## otherwise pristine AlN(11-20) surface, reaction H2(g) + C2H5* → H* + C2H6(g) (exchange with a surface group; the molecule's H atom bonds to the surface group's C atom, and the rest of the molecule stays on the surface) at a surface Al atom, H adsorbed on a neighboring N atom, simulation cell of 1.07 nm²
r²SCAN+rVV10 results
remark: its k-points omit Γ, so the gap may be too wide
pre-reaction HOMO level of the slab relative to E_vac: -5.60 eV
vacuum-referenced LUMO level of the slab prior to the reaction: -2.32 eV
post-reaction HOMO level of the slab relative to E_vac (any gaseous by-product removed): -5.75 eV
post-reaction slab LUMO (vs. vacuum, any volatile product removed): -2.32 eV

## (0001) surface of β-Si3N4 covered with NH2 (6.0 nm⁻²) and NH (6.0 nm⁻²), reaction N-H* + Al(iBu)3 → N-Al(iBu)2* + isobutane (first ligand exchange), slab area 1.50 nm² per cell
r²SCAN+rVV10 results
post-reaction HOMO level of the slab relative to E_vac (any gaseous by-product removed): -4.44 eV
post-reaction slab LUMO (vs. vacuum, any volatile product removed): -0.89 eV
net change over the step in the simulation cell's out-of-plane dipole (positive outwards, initial surface to final surface, any gas-phase product removed): -0.16 e Å

## OH-covered a-SiO2 with 4.1 OH sites per nm², reaction O-H* + O-Mg(EtCp)* → (O)2Mg* + EtCpH (later ligand exchange; following O-H* + Mg(EtCp)2 → O-Mg(EtCp)* + EtCpH; the grafted Mg is bonded to one O and one OH of the surface), slab area 1.45 nm² per cell
r²SCAN+rVV10 results
remark: one patch of a glass that a learned potential made
pre-reaction HOMO level of the slab relative to E_vac: -5.59 eV
vacuum-referenced LUMO level of the slab prior to the reaction: -1.81 eV
Δμ⊥ per cell (TS minus unreacted surface, positive toward vacuum): 0.32 e Å
q_Hirshfeld(reacting Mg) at the TS: 0.57 e

## (2×1)-reconstructed Si(001) slab with the remaining surface sites capped by H atoms, reaction GeCl3* + H* → GeCl2* + HCl(g) (elimination from an adsorbed fragment; the group's Cl leaves with the other site's H) at the two atoms of one dimer (Si-GeCl3 and Si-H), slab area 2.36 nm² per cell
r²SCAN+rVV10 results
remark: its k-points omit Γ, so the gap may be too wide; the path's product lies well above the lowest
post-reaction HOMO level of the slab relative to E_vac (any gaseous by-product removed): -5.14 eV
post-reaction slab LUMO (vs. vacuum, any volatile product removed): -4.43 eV

## Ge(111) with a monolayer of H (one on each outermost Ge atom), etch step (*Ge)SiBr3 → *GeBr + SiBr2(g) (SiBr2 leaving), supercell cross-section 1.25 nm²
r²SCAN+rVV10 results
remark: its k-points omit Γ, so the gap may be too wide
E_HOMO (slab, before reaction, vs. vacuum): -4.95 eV
E_LUMO − E_vac of the slab before reaction: -3.46 eV
E_HOMO of the reacted slab (E_vac = 0, any gas product removed): -4.98 eV
E_LUMO of the reacted slab (E_vac = 0, any gas product removed): -3.49 eV

## 4H-SiC(11-20) passivated with hydrogen except at the sites involved, reaction SiH2Cl* + H* → SiH2* + HCl(g) (elimination from an adsorbed fragment; the group's Cl leaves with the other site's H) at two bonded surface atoms (Si-SiH2Cl and C-H), slab area 1.07 nm² per cell
r²SCAN+rVV10 results
remark: its k-points omit Γ, so the gap may be too wide; the reference surface relaxed to a lower form
pre-reaction HOMO level of the slab relative to E_vac: -5.94 eV
vacuum-referenced LUMO level of the slab prior to the reaction: -2.04 eV
post-reaction HOMO level of the slab relative to E_vac (any gaseous by-product removed): -5.31 eV

## amorphous Si2N2O with surface concentrations [NH2] = 1.7 nm⁻², [OH] = 3.4 nm⁻² and [NH] = 3.4 nm⁻², etch step (*O)Si(OH)3 + H2O(g) → *OH + Si(OH)4(g) (H2O breaking the last Si-O back bond, with a neighbouring group of the surface as the proton's relay; once the site has reacted with 2 H2O), Si site with initial Si-O bond lengths of 1.62, 1.62, 1.63 and 1.63 Å, cleavage of the 1.62 Å bond, 1.18 nm² surface cell
r²SCAN+rVV10 results
remark: one patch of a glass that a learned potential made; one site of one small amorphous model; the surface is metastable, as it has a lower form
E_HOMO (slab, before reaction, vs. vacuum): -5.84 eV
E_LUMO − E_vac of the slab before reaction: -1.36 eV